Relaxed structures from a DFT study of AlMe2(OiPr) adsorbed on GaN(0001), with OH on three in four of the top Ga atoms and H2O on the rest

They can include metastable forms and reference structures, such as a clean host or a free molecule. Learned potentials proposed many of the starting structures, and made any amorphous part.

A slab (AlC5Ga48H37N48O13), relaxed in r2SCAN+rVV10 with the first 57 atoms held:
152
Lattice="11.0056 0 0 -5.5028 9.5311 0 0 0 36" pbc="T T F"
H 1.828 0.011 5
H -0.904 1.588 5.001
H 1.827 3.166 5.001
H 7.331 3.188 5
H 4.599 4.765 5.001
H 7.33 6.343 5
H 1.828 6.365 5.001
H -0.904 7.942 5.001
H 1.827 9.52 5.001
N 7.339 0.003 6.021
N 4.586 1.588 5.954
N 10.085 1.588 6.021
N 1.836 3.18 6.021
N 7.339 3.174 6.02
N -0.917 4.766 5.954
N 4.582 4.765 6.021
N -3.667 6.357 6.02
N 1.836 6.351 6.021
N -0.921 7.942 6.021
N 4.586 7.942 5.954
N -3.667 9.528 6.02
Ga 3.708 0.068 6.604
Ga 0.917 1.588 6.64
Ga 6.341 1.589 6.604
Ga 3.708 3.109 6.604
Ga -1.795 3.245 6.604
Ga 0.839 4.766 6.604
Ga 6.42 4.765 6.64
Ga -1.795 6.286 6.604
Ga 3.708 6.422 6.604
Ga 0.917 7.942 6.64
Ga 6.342 7.943 6.604
Ga 3.708 9.463 6.603
N 3.668 0 8.56
N 9.171 0 8.56
N 0.917 1.589 8.56
N 6.42 1.589 8.56
N -1.834 3.177 8.56
N 3.668 3.177 8.56
N 0.917 4.766 8.56
N 6.42 4.766 8.56
N -1.834 6.354 8.56
N 3.668 6.354 8.56
N -4.586 7.943 8.56
N 0.917 7.943 8.56
Ga 1.834 0 9.198
Ga 7.337 0 9.198
Ga -0.917 1.589 9.198
Ga 4.586 1.589 9.198
Ga 1.834 3.177 9.198
Ga 7.337 3.177 9.198
Ga -0.917 4.766 9.198
Ga 4.586 4.766 9.198
Ga -3.668 6.354 9.198
Ga 1.834 6.354 9.198
Ga -0.917 7.943 9.198
Ga 4.586 7.943 9.198
N -0.914 1.603 11.132
N 1.834 3.174 11.135
N 7.332 3.166 11.148
N -0.916 4.764 11.14
N 4.585 4.773 11.138
N 7.339 6.341 11.133
N 1.824 6.363 11.148
N -0.91 7.943 11.148
N 4.588 7.951 11.132
N -3.663 9.528 11.131
N 4.59 1.588 11.152
N 1.824 9.527 11.155
Ga 9.174 0.018 11.766
Ga 0.919 1.579 11.778
Ga 6.417 1.582 11.824
Ga -1.837 3.185 11.799
Ga 3.668 3.179 11.774
Ga 0.915 4.762 11.786
Ga 6.422 4.757 11.783
Ga -1.831 6.351 11.79
Ga 3.662 6.369 11.765
Ga -4.577 7.936 11.763
Ga 0.91 7.944 11.836
Ga -1.833 9.528 11.8
N 3.666 0.002 13.738
N 9.197 0.028 13.691
N 0.929 1.573 13.705
N 3.667 3.201 13.719
N 9.157 3.189 13.747
N 6.411 4.744 13.726
N 0.921 4.753 13.729
N -1.84 6.343 13.72
N 3.67 6.389 13.711
N -4.572 7.926 13.696
N 6.415 1.573 13.803
N 0.91 7.941 13.81
Ga 1.831 3.163 14.307
Ga 4.582 4.786 14.288
Ga 7.34 6.343 14.346
Ga 4.609 7.973 14.264
Ga -0.901 1.609 14.373
Ga 4.564 1.593 14.397
Ga 7.334 3.165 14.39
Ga -0.919 4.772 14.4
Ga 1.838 6.338 14.385
Ga -0.956 7.941 14.423
Ga -3.666 9.52 14.378
Ga 1.881 9.523 14.416
O -0.534 1.92 16.142
O 7.942 0.056 16.158
O 4.177 1.773 16.169
O 1.969 2.9 16.211
O -0.75 5.044 16.207
O 4.445 5.034 16.197
O 2.176 6.113 16.189
O 7.034 6.054 16.159
O -1.305 7.9 16.219
O 4.676 8.238 16.189
O -3.919 9.345 16.194
O 7.298 3.41 16.267
H 2.881 2.39 16.379
H 7.268 4.406 16.364
H 3.53 5.507 16.374
H 5.547 8.703 16.405
H 3.862 8.8 16.415
H 1.19 2.35 16.479
H 5.203 5.553 16.541
H 1.424 5.69 16.628
H -1.084 7.013 16.551
H -3.102 8.986 16.577
H -0.775 4.198 16.673
H -3.418 6.612 16.717
H 7.265 0.315 16.827
H 4.869 1.534 16.838
H 9.738 1.787 16.755
O 6.191 1.244 17.802
Al 7.138 2.755 18.011
H 0.518 8.139 18.108
H -1.626 9.511 18.357
H 9.319 1.332 18.578
H 5.088 4.209 18.64
H -1.328 3.057 18.68
C 8.888 2.311 18.822
H 6.563 5.143 18.877
H 2.005 8.7 18.896
C 5.841 0.545 19.014
C 6.128 4.141 18.973
C 0.916 8.673 18.974
C 4.332 0.537 19.179
H 3.937 1.555 19.176
H 6.283 1.084 19.867
H 8.72 2.281 19.906
H 0.652 8.122 19.878
H 6.1 3.932 20.048
H 4.051 0.062 20.12

A slab (AlC5Ga48H37N48O13), relaxed in r2SCAN+rVV10 with the first 57 atoms held:
152
Lattice="11.0056 0 0 -5.5028 9.5311 0 0 0 36" pbc="T T F"
H 1.828 0.011 5
H -0.904 1.588 5.001
H 1.827 3.166 5.001
H 7.331 3.188 5
H 4.599 4.765 5.001
H 7.33 6.343 5
H 1.828 6.365 5.001
H -0.904 7.942 5.001
H 1.827 9.52 5.001
N 7.339 0.003 6.021
N 4.586 1.588 5.954
N 10.085 1.588 6.021
N 1.836 3.18 6.021
N 7.339 3.174 6.02
N -0.917 4.766 5.954
N 4.582 4.765 6.021
N -3.667 6.357 6.02
N 1.836 6.351 6.021
N -0.921 7.942 6.021
N 4.586 7.942 5.954
N -3.667 9.528 6.02
Ga 3.708 0.068 6.604
Ga 0.917 1.588 6.64
Ga 6.341 1.589 6.604
Ga 3.708 3.109 6.604
Ga -1.795 3.245 6.604
Ga 0.839 4.766 6.604
Ga 6.42 4.765 6.64
Ga -1.795 6.286 6.604
Ga 3.708 6.422 6.604
Ga 0.917 7.942 6.64
Ga 6.342 7.943 6.604
Ga 3.708 9.463 6.603
N 3.668 0 8.56
N 9.171 0 8.56
N 0.917 1.589 8.56
N 6.42 1.589 8.56
N -1.834 3.177 8.56
N 3.668 3.177 8.56
N 0.917 4.766 8.56
N 6.42 4.766 8.56
N -1.834 6.354 8.56
N 3.668 6.354 8.56
N -4.586 7.943 8.56
N 0.917 7.943 8.56
Ga 1.834 0 9.198
Ga 7.337 0 9.198
Ga -0.917 1.589 9.198
Ga 4.586 1.589 9.198
Ga 1.834 3.177 9.198
Ga 7.337 3.177 9.198
Ga -0.917 4.766 9.198
Ga 4.586 4.766 9.198
Ga -3.668 6.354 9.198
Ga 1.834 6.354 9.198
Ga -0.917 7.943 9.198
Ga 4.586 7.943 9.198
N 1.829 0.007 11.143
N -0.911 1.603 11.139
N 4.587 1.583 11.143
N 1.834 3.17 11.149
N 7.339 3.167 11.142
N -0.913 4.775 11.145
N 4.588 4.768 11.134
N -3.664 6.346 11.134
N 1.825 6.351 11.139
N -0.917 7.946 11.146
N 4.586 7.953 11.138
N 1.831 9.518 11.139
Ga 3.661 0 11.8
Ga 9.169 0.021 11.77
Ga 0.913 1.588 11.812
Ga 6.42 1.572 11.793
Ga -1.828 3.191 11.793
Ga 3.675 3.173 11.778
Ga 0.917 4.76 11.803
Ga 6.426 4.759 11.775
Ga -1.834 6.359 11.803
Ga 3.661 6.362 11.755
Ga -4.577 7.937 11.771
Ga 0.912 7.935 11.81
N 3.645 0.005 13.743
N 9.181 0.036 13.71
N 6.425 1.55 13.739
N -1.829 3.201 13.736
N 3.693 3.184 13.722
N 6.421 4.747 13.711
N -1.847 6.363 13.748
N 3.669 6.373 13.694
N 6.426 7.925 13.706
N 0.908 1.591 13.773
N 0.925 4.75 13.751
N 0.913 7.921 13.755
Ga 4.593 7.962 14.241
Ga 7.33 3.157 14.337
Ga 4.593 4.781 14.278
Ga -0.922 1.617 14.381
Ga 4.59 1.577 14.374
Ga 1.86 3.176 14.373
Ga -0.917 4.788 14.404
Ga 1.844 6.339 14.391
Ga 7.329 6.343 14.381
Ga -0.933 7.952 14.403
Ga -3.683 9.52 14.4
Ga 1.85 9.501 14.393
O 4.525 1.682 16.209
O 2.163 3.115 16.199
O 7.515 3.075 16.165
O -0.855 5.128 16.209
O 4.634 5.08 16.192
O 2.211 6.212 16.195
O 6.989 6.282 16.201
O 4.559 8.149 16.159
O -0.972 8.165 16.222
O 2.191 9.3 16.201
O -4.077 9.449 16.199
O 9.802 1.84 16.258
H 8.875 2.269 16.291
H 2.986 2.591 16.356
H 3.786 5.572 16.414
H 5.468 5.621 16.39
H 3.694 8.628 16.389
H 5.374 8.672 16.419
H 4.509 0.786 16.581
H 6.769 2.628 16.59
H 1.509 5.714 16.636
H 7.599 5.661 16.624
H -0.951 7.295 16.646
H 1.51 8.751 16.612
H -3.469 8.85 16.653
H -0.842 4.349 16.776
H 1.337 2.849 17.204
Al -0.828 1.679 18.059
O 0.699 2.695 18.076
H 2.535 4.635 18.52
H 5.833 8.867 18.538
H 3.341 2.217 18.619
H 8.684 3.765 18.598
H 4.098 8.812 18.844
C 4.983 9.457 18.886
H 7.837 2.275 18.967
C 8.822 2.753 18.992
H 0.954 5.063 19.21
H 2.285 0.98 19.329
C 1.431 2.961 19.302
C 1.83 4.423 19.326
C 2.613 2.017 19.409
H 10.656 0.116 19.954
H 0.721 2.761 20.111
H 9.079 2.858 20.053
H 2.315 4.668 20.273
H 3.114 2.152 20.369

A slab (AlC5Ga48H37N48O13), relaxed in r2SCAN+rVV10 with the first 57 atoms held:
152
Lattice="11.0056 0 0 -5.5028 9.5311 0 0 0 36" pbc="T T F"
H 1.828 0.011 5
H -0.904 1.588 5.001
H 1.827 3.166 5.001
H 7.331 3.188 5
H 4.599 4.765 5.001
H 7.33 6.343 5
H 1.828 6.365 5.001
H -0.904 7.942 5.001
H 1.827 9.52 5.001
N 7.339 0.003 6.021
N 4.586 1.588 5.954
N 10.085 1.588 6.021
N 1.836 3.18 6.021
N 7.339 3.174 6.02
N -0.917 4.766 5.954
N 4.582 4.765 6.021
N -3.667 6.357 6.02
N 1.836 6.351 6.021
N -0.921 7.942 6.021
N 4.586 7.942 5.954
N -3.667 9.528 6.02
Ga 3.708 0.068 6.604
Ga 0.917 1.588 6.64
Ga 6.341 1.589 6.604
Ga 3.708 3.109 6.604
Ga -1.795 3.245 6.604
Ga 0.839 4.766 6.604
Ga 6.42 4.765 6.64
Ga -1.795 6.286 6.604
Ga 3.708 6.422 6.604
Ga 0.917 7.942 6.64
Ga 6.342 7.943 6.604
Ga 3.708 9.463 6.603
N 3.668 0 8.56
N 9.171 0 8.56
N 0.917 1.589 8.56
N 6.42 1.589 8.56
N -1.834 3.177 8.56
N 3.668 3.177 8.56
N 0.917 4.766 8.56
N 6.42 4.766 8.56
N -1.834 6.354 8.56
N 3.668 6.354 8.56
N -4.586 7.943 8.56
N 0.917 7.943 8.56
Ga 1.834 0 9.198
Ga 7.337 0 9.198
Ga -0.917 1.589 9.198
Ga 4.586 1.589 9.198
Ga 1.834 3.177 9.198
Ga 7.337 3.177 9.198
Ga -0.917 4.766 9.198
Ga 4.586 4.766 9.198
Ga -3.668 6.354 9.198
Ga 1.834 6.354 9.198
Ga -0.917 7.943 9.198
Ga 4.586 7.943 9.198
N -0.909 1.6 11.129
N 1.833 3.175 11.143
N 7.331 3.164 11.135
N -0.916 4.772 11.143
N 4.587 4.77 11.136
N 7.339 6.345 11.131
N 1.827 6.356 11.146
N 4.588 7.952 11.133
N -3.662 9.528 11.142
N 1.828 9.526 11.146
N 4.583 1.587 11.157
N -0.91 7.948 11.152
Ga 9.174 0.019 11.768
Ga 0.918 1.58 11.787
Ga 6.417 1.581 11.813
Ga 3.668 3.183 11.781
Ga 9.166 3.183 11.78
Ga 0.915 4.764 11.796
Ga 6.426 4.755 11.777
Ga -1.837 6.359 11.79
Ga 3.667 6.366 11.766
Ga -4.58 7.934 11.773
Ga 0.921 7.941 11.821
Ga -1.834 9.528 11.813
N 9.191 0.035 13.694
N 0.928 1.574 13.721
N 3.667 3.205 13.735
N 9.157 3.189 13.706
N 6.423 4.743 13.703
N -1.845 6.365 13.731
N 3.677 6.381 13.704
N 6.424 7.922 13.707
N 6.413 1.568 13.771
N 0.916 4.754 13.754
N 0.928 7.933 13.783
N -1.836 9.525 13.783
Ga 1.83 3.163 14.325
Ga 4.604 4.79 14.291
Ga 4.594 7.974 14.277
Ga 7.378 0 14.404
Ga -0.909 1.622 14.373
Ga 4.58 1.606 14.392
Ga 7.344 3.166 14.397
Ga -0.939 4.758 14.357
Ga 1.855 6.339 14.404
Ga 7.326 6.337 14.369
Ga -0.915 7.935 14.38
Ga -3.685 9.511 14.391
O -0.682 1.938 16.164
O 4.303 1.875 16.183
O 1.988 2.857 16.231
O 7.469 3.24 16.218
O -0.989 5.088 16.163
O 4.693 5.094 16.194
O 2.322 6.122 16.163
O 7.022 6.278 16.194
O 4.606 8.251 16.191
O -4.028 9.447 16.199
O 2.331 9.461 16.171
O -0.915 7.691 16.26
H 2.913 2.39 16.387
H 3.841 5.577 16.434
H 5.533 5.644 16.37
H -0.983 6.693 16.364
H 3.746 8.76 16.4
H 5.431 8.798 16.393
H 1.257 2.27 16.524
H 9.456 2.003 16.588
H 6.656 2.92 16.627
H 7.557 5.556 16.563
H -0.91 4.298 16.708
H -3.478 8.811 16.676
H 7.109 0.039 16.826
H 4.77 1.285 16.831
H 1.616 6.046 16.813
O 5.682 0.306 17.815
Al -0.672 8.265 18.015
H 7.815 1.868 18.381
H 5.457 2.945 18.489
H 0.292 5.902 18.572
H 1.583 7.11 18.602
H -3.141 7.722 18.628
H -2.923 9.47 18.627
C 0.529 6.937 18.847
C -2.43 8.522 18.867
H 8.052 0.243 19.052
C 6.003 0.932 19.078
C 7.498 1.176 19.166
H 4.128 2.003 19.177
C 5.197 2.207 19.252
H 5.722 0.239 19.888
H 0.462 6.969 19.94
H -2.32 8.504 19.957
H 7.756 1.613 20.133
H 5.395 2.649 20.23

A slab (AlC5Ga48H37N48O13), relaxed in r2SCAN+rVV10 with the first 57 atoms held:
152
Lattice="11.0056 0 0 -5.5028 9.5311 0 0 0 36" pbc="T T F"
H 1.828 0.011 5
H -0.904 1.588 5.001
H 1.827 3.166 5.001
H 7.331 3.188 5
H 4.599 4.765 5.001
H 7.33 6.343 5
H 1.828 6.365 5.001
H -0.904 7.942 5.001
H 1.827 9.52 5.001
N 7.339 0.003 6.021
N 4.586 1.588 5.954
N 10.085 1.588 6.021
N 1.836 3.18 6.021
N 7.339 3.174 6.02
N -0.917 4.766 5.954
N 4.582 4.765 6.021
N -3.667 6.357 6.02
N 1.836 6.351 6.021
N -0.921 7.942 6.021
N 4.586 7.942 5.954
N -3.667 9.528 6.02
Ga 3.708 0.068 6.604
Ga 0.917 1.588 6.64
Ga 6.341 1.589 6.604
Ga 3.708 3.109 6.604
Ga -1.795 3.245 6.604
Ga 0.839 4.766 6.604
Ga 6.42 4.765 6.64
Ga -1.795 6.286 6.604
Ga 3.708 6.422 6.604
Ga 0.917 7.942 6.64
Ga 6.342 7.943 6.604
Ga 3.708 9.463 6.603
N 3.668 0 8.56
N 9.171 0 8.56
N 0.917 1.589 8.56
N 6.42 1.589 8.56
N -1.834 3.177 8.56
N 3.668 3.177 8.56
N 0.917 4.766 8.56
N 6.42 4.766 8.56
N -1.834 6.354 8.56
N 3.668 6.354 8.56
N -4.586 7.943 8.56
N 0.917 7.943 8.56
Ga 1.834 0 9.198
Ga 7.337 0 9.198
Ga -0.917 1.589 9.198
Ga 4.586 1.589 9.198
Ga 1.834 3.177 9.198
Ga 7.337 3.177 9.198
Ga -0.917 4.766 9.198
Ga 4.586 4.766 9.198
Ga -3.668 6.354 9.198
Ga 1.834 6.354 9.198
Ga -0.917 7.943 9.198
Ga 4.586 7.943 9.198
N 7.328 0.006 11.148
N -0.914 1.598 11.13
N 1.839 3.173 11.137
N -0.918 4.771 11.134
N 7.333 6.339 11.145
N 1.839 6.354 11.139
N -0.908 7.939 11.131
N 4.577 7.948 11.14
N -3.668 9.523 11.127
N 4.591 1.591 11.152
N 7.329 3.174 11.158
N 4.594 4.769 11.151
Ga 9.168 0.018 11.775
Ga 0.92 1.578 11.767
Ga 6.416 1.588 11.832
Ga -1.832 3.188 11.788
Ga 3.674 3.18 11.787
Ga 0.913 4.765 11.774
Ga 6.42 4.758 11.826
Ga -1.83 6.359 11.789
Ga 3.67 6.357 11.791
Ga 0.92 7.939 11.795
Ga 6.417 7.935 11.767
Ga -1.831 9.522 11.774
N 9.177 0.038 13.713
N 0.935 1.57 13.696
N -1.823 3.195 13.717
N 3.669 3.191 13.743
N 0.918 4.756 13.711
N -1.833 6.363 13.723
N 3.68 6.368 13.748
N 0.926 7.929 13.728
N 6.408 7.93 13.702
N -1.837 9.509 13.699
N 6.405 1.58 13.817
N 6.415 4.75 13.8
Ga 1.823 3.172 14.283
Ga 4.588 7.973 14.289
Ga -3.661 9.508 14.333
Ga -0.893 1.619 14.355
Ga 4.538 1.57 14.377
Ga 7.376 3.164 14.429
Ga -0.912 4.78 14.386
Ga 4.581 4.772 14.397
Ga 1.829 6.343 14.368
Ga -3.658 6.353 14.364
Ga -0.914 7.942 14.389
Ga 1.848 9.505 14.39
O 4.052 1.562 16.162
O -0.611 1.762 16.177
O 1.744 2.913 16.211
O 7.795 3.265 16.209
O -0.683 4.998 16.188
O 2.043 6.114 16.181
O -3.621 6.585 16.194
O -0.773 8.206 16.202
O 4.481 8.233 16.217
O -3.89 9.251 16.158
O 2.169 9.283 16.2
O 4.291 4.836 16.267
H 3.399 5.338 16.342
H -3.668 7.561 16.343
H 2.531 2.345 16.439
H 0.857 2.438 16.39
H 3.546 8.673 16.371
H 5.184 8.852 16.506
H 4.387 0.759 16.592
H 9.625 2.21 16.563
H -1.474 4.68 16.642
H 1.275 5.652 16.553
H -0.829 7.348 16.644
H 1.456 8.761 16.598
H 2.326 0.139 16.652
H 7.085 3.077 16.833
H 6.744 6.008 17.216
H 6.022 2.082 17.933
Al 4.784 4.5 18.004
O 6.249 5.598 18.087
H -2.05 5.726 18.439
C 5.419 2.724 18.581
H -3.4 7.846 18.746
H 4.543 2.119 18.845
H 3.128 6.289 18.854
H 8.294 4.169 18.975
H 2.409 4.692 18.98
C 3.345 5.246 19.106
C -2.64 5.231 19.213
C 6.989 5.859 19.303
H 5.989 2.849 19.512
C -3.969 7.356 19.54
H 6.03 7.775 19.56
H 6.415 5.38 20.103
H 3.58 5.21 20.175
H -2.111 5.34 20.162
H -3.478 7.574 20.49

A slab (AlC5Ga48H37N48O13), relaxed in r2SCAN+rVV10 with the first 57 atoms held:
152
Lattice="11.0056 0 0 -5.5028 9.5311 0 0 0 36" pbc="T T F"
H 1.828 0.011 5
H -0.904 1.588 5.001
H 1.827 3.166 5.001
H 7.331 3.188 5
H 4.599 4.765 5.001
H 7.33 6.343 5
H 1.828 6.365 5.001
H -0.904 7.942 5.001
H 1.827 9.52 5.001
N 7.339 0.003 6.021
N 4.586 1.588 5.954
N 10.085 1.588 6.021
N 1.836 3.18 6.021
N 7.339 3.174 6.02
N -0.917 4.766 5.954
N 4.582 4.765 6.021
N -3.667 6.357 6.02
N 1.836 6.351 6.021
N -0.921 7.942 6.021
N 4.586 7.942 5.954
N -3.667 9.528 6.02
Ga 3.708 0.068 6.604
Ga 0.917 1.588 6.64
Ga 6.341 1.589 6.604
Ga 3.708 3.109 6.604
Ga -1.795 3.245 6.604
Ga 0.839 4.766 6.604
Ga 6.42 4.765 6.64
Ga -1.795 6.286 6.604
Ga 3.708 6.422 6.604
Ga 0.917 7.942 6.64
Ga 6.342 7.943 6.604
Ga 3.708 9.463 6.603
N 3.668 0 8.56
N 9.171 0 8.56
N 0.917 1.589 8.56
N 6.42 1.589 8.56
N -1.834 3.177 8.56
N 3.668 3.177 8.56
N 0.917 4.766 8.56
N 6.42 4.766 8.56
N -1.834 6.354 8.56
N 3.668 6.354 8.56
N -4.586 7.943 8.56
N 0.917 7.943 8.56
Ga 1.834 0 9.198
Ga 7.337 0 9.198
Ga -0.917 1.589 9.198
Ga 4.586 1.589 9.198
Ga 1.834 3.177 9.198
Ga 7.337 3.177 9.198
Ga -0.917 4.766 9.198
Ga 4.586 4.766 9.198
Ga -3.668 6.354 9.198
Ga 1.834 6.354 9.198
Ga -0.917 7.943 9.198
Ga 4.586 7.943 9.198
N 7.334 0 11.15
N -0.915 1.605 11.136
N 4.591 1.588 11.148
N 1.836 3.171 11.138
N -0.916 4.764 11.142
N 4.583 4.773 11.137
N 7.344 6.34 11.136
N 1.826 6.358 11.143
N -0.908 7.947 11.14
N 4.588 7.947 11.138
N -3.672 9.525 11.133
N 7.328 3.171 11.151
Ga 9.178 0.015 11.769
Ga 0.917 1.58 11.78
Ga 6.417 1.582 11.818
Ga 3.673 3.18 11.779
Ga 9.164 3.188 11.8
Ga 0.916 4.761 11.786
Ga 6.413 4.763 11.795
Ga -1.824 6.358 11.789
Ga 3.66 6.362 11.78
Ga -4.576 7.927 11.772
Ga 0.918 7.945 11.814
Ga -1.838 9.53 11.783
N 3.652 -0.001 13.715
N 9.201 0.027 13.7
N 0.924 1.571 13.716
N 3.674 3.191 13.72
N 0.922 4.746 13.731
N 6.399 4.756 13.732
N -1.811 6.364 13.722
N 3.658 6.383 13.724
N 6.436 7.905 13.713
N 6.409 1.569 13.8
N 9.148 3.195 13.753
N 0.925 7.948 13.768
Ga 1.842 3.163 14.299
Ga 4.605 7.954 14.273
Ga -0.906 1.614 14.369
Ga 4.548 1.587 14.377
Ga 7.313 3.17 14.381
Ga -0.914 4.777 14.392
Ga 4.574 4.789 14.367
Ga -3.644 6.328 14.364
Ga 1.831 6.344 14.396
Ga -0.923 7.963 14.381
Ga -3.673 9.509 14.367
Ga 1.88 9.517 14.392
O 7.934 0.033 16.157
O 4.187 1.664 16.19
O -0.627 1.889 16.172
O 1.924 2.863 16.219
O 7.216 3.446 16.245
O 4.363 4.92 16.186
O -0.792 5.054 16.209
O 7.458 6.027 16.187
O 1.947 6.21 16.219
O -1.068 8.249 16.197
O 4.723 8.227 16.185
O -3.935 9.354 16.198
H 7.294 4.471 16.293
H 2.798 2.333 16.376
H 3.507 5.368 16.382
H 5.603 8.715 16.37
H 3.915 8.768 16.422
H 1.142 2.316 16.478
H 1.163 5.725 16.528
H -2.615 6.073 16.457
H 4.229 0.764 16.551
H -3.245 8.781 16.566
H 9.627 1.603 16.704
H -0.863 4.217 16.688
H -0.649 7.553 16.716
H 1.751 9.451 16.83
H 4.96 4.389 17.304
H 5.849 0.595 17.997
Al 6.954 3.002 18.008
O 5.432 4.011 18.186
H 4.93 6.648 18.354
C 6.539 1.179 18.613
H -2.373 4.88 18.685
H 2.967 5.017 18.68
H 7.427 0.571 18.817
H -1.637 3.294 18.866
C 8.431 3.849 18.995
H 6.49 6.282 19.1
C 5.41 6.198 19.226
C 4.997 4.746 19.358
C 3.501 4.561 19.518
H 6.034 1.29 19.582
H 3.245 3.502 19.558
H 8.253 3.873 20.076
H 5.114 6.756 20.116
H 5.52 4.283 20.201
H 3.158 5.04 20.436

A slab (AlC5Ga48H37N48O13), relaxed in r2SCAN+rVV10 with the first 57 atoms held:
152
Lattice="11.0056 0 0 -5.5028 9.5311 0 0 0 36" pbc="T T F"
H 1.828 0.011 5
H -0.904 1.588 5.001
H 1.827 3.166 5.001
H 7.331 3.188 5
H 4.599 4.765 5.001
H 7.33 6.343 5
H 1.828 6.365 5.001
H -0.904 7.942 5.001
H 1.827 9.52 5.001
N 7.339 0.003 6.021
N 4.586 1.588 5.954
N 10.085 1.588 6.021
N 1.836 3.18 6.021
N 7.339 3.174 6.02
N -0.917 4.766 5.954
N 4.582 4.765 6.021
N -3.667 6.357 6.02
N 1.836 6.351 6.021
N -0.921 7.942 6.021
N 4.586 7.942 5.954
N -3.667 9.528 6.02
Ga 3.708 0.068 6.604
Ga 0.917 1.588 6.64
Ga 6.341 1.589 6.604
Ga 3.708 3.109 6.604
Ga -1.795 3.245 6.604
Ga 0.839 4.766 6.604
Ga 6.42 4.765 6.64
Ga -1.795 6.286 6.604
Ga 3.708 6.422 6.604
Ga 0.917 7.942 6.64
Ga 6.342 7.943 6.604
Ga 3.708 9.463 6.603
N 3.668 0 8.56
N 9.171 0 8.56
N 0.917 1.589 8.56
N 6.42 1.589 8.56
N -1.834 3.177 8.56
N 3.668 3.177 8.56
N 0.917 4.766 8.56
N 6.42 4.766 8.56
N -1.834 6.354 8.56
N 3.668 6.354 8.56
N -4.586 7.943 8.56
N 0.917 7.943 8.56
Ga 1.834 0 9.198
Ga 7.337 0 9.198
Ga -0.917 1.589 9.198
Ga 4.586 1.589 9.198
Ga 1.834 3.177 9.198
Ga 7.337 3.177 9.198
Ga -0.917 4.766 9.198
Ga 4.586 4.766 9.198
Ga -3.668 6.354 9.198
Ga 1.834 6.354 9.198
Ga -0.917 7.943 9.198
Ga 4.586 7.943 9.198
N 4.578 1.597 11.134
N 10.087 1.586 11.143
N 1.832 3.18 11.149
N 7.339 3.17 11.129
N -0.914 4.762 11.146
N 4.586 4.775 11.138
N -3.665 6.351 11.132
N -0.905 7.946 11.136
N 4.579 7.95 11.144
N -3.671 9.529 11.133
N 1.832 6.354 11.158
N 1.838 9.524 11.151
Ga 3.67 0.002 11.774
Ga 9.174 0.004 11.816
Ga 0.915 1.583 11.781
Ga 6.411 1.585 11.778
Ga 3.673 3.188 11.786
Ga 9.168 3.174 11.794
Ga 0.912 4.767 11.811
Ga 6.424 4.755 11.765
Ga -1.825 6.359 11.771
Ga 3.672 6.364 11.802
Ga 0.919 7.943 11.818
Ga 6.413 7.939 11.771
N 3.67 0.007 13.7
N 0.922 1.578 13.713
N 6.395 1.587 13.704
N 3.676 3.209 13.74
N 9.162 3.168 13.734
N 6.436 4.753 13.688
N -1.826 6.364 13.708
N 6.415 7.927 13.711
N 9.18 0.004 13.786
N 0.903 4.757 13.787
N 3.681 6.373 13.751
N 0.914 7.94 13.775
Ga 1.843 3.163 14.312
Ga -3.659 6.346 14.262
Ga -3.654 9.523 14.338
Ga 7.319 0.015 14.374
Ga -0.903 1.604 14.401
Ga 4.574 1.593 14.362
Ga 7.327 3.164 14.364
Ga -0.954 4.767 14.381
Ga 4.616 4.79 14.364
Ga 1.848 6.353 14.413
Ga 4.597 7.941 14.407
Ga -0.936 7.96 14.382
O 7.264 0.31 16.195
O 4.255 1.674 16.184
O -0.585 1.964 16.189
O 1.963 2.857 16.223
O 7.275 3.007 16.2
O 5.045 4.865 16.158
O -1.23 4.986 16.204
O 7.353 6.093 16.192
O 2.194 6.361 16.196
O -1.216 8.107 16.193
O -3.814 9.37 16.165
H 7.233 1.292 16.343
O 4.94 8.117 16.266
H 5.854 8.587 16.307
H 2.819 2.309 16.38
H -2.832 5.546 16.393
H 6.503 5.577 16.385
H 1.161 2.327 16.472
H 6.403 3.295 16.514
H -3.051 8.858 16.487
H 4.376 0.8 16.584
H -1.166 4.116 16.627
H -1.097 7.262 16.643
H 4.324 5.168 16.727
H 9.949 1.407 16.818
H 1.429 6.214 16.761
H 2.411 9.271 17.202
Al 4.482 7.912 18.037
O 2.944 8.91 18.081
H 0.335 8.376 18.273
H 3.332 5.542 18.383
H 6.572 1.285 18.63
H 0.488 0.422 18.652
C 4.135 6.142 18.822
H 5.031 5.515 18.874
H -4.184 8.45 18.995
C 5.84 8.935 19.025
H 1.257 7.074 19.063
C 0.927 8.111 19.152
C 2.12 9.04 19.267
C 7.228 0.962 19.442
H 8.11 1.603 19.455
H 3.844 6.313 19.867
H 0.292 8.195 20.036
H 2.757 8.732 20.102
H 5.574 9.017 20.086
H 6.69 1.093 20.382

The free adsorbate (AlC5H13O), relaxed in r2SCAN+rVV10:
20
AlC5H13O
Al -1.366 -0.446 -0.169
C -1.14 -2.211 0.625
H -0.307 -2.262 1.329
H -0.942 -2.957 -0.152
H -2.04 -2.547 1.147
C -2.988 0.163 -1.042
H -3.341 -0.553 -1.79
H -2.851 1.125 -1.538
H -3.806 0.278 -0.324
C 1.682 1.954 0.835
C 1.232 0.568 0.409
C 2.163 -0.036 -0.63
O -0.078 0.661 -0.121
H 2.681 1.923 1.273
H 0.992 2.37 1.57
H 1.7 2.619 -0.031
H 1.227 -0.087 1.294
H 1.832 -1.039 -0.907
H 2.167 0.585 -1.528
H 3.184 -0.106 -0.25
